{"formula": "SnPtS4", "sg": "P-3m1", "xc": "WC", "remark": "doubtful: it includes the strain energy of another functional's geometry", "heat of formation [eV per atom]": -0.4}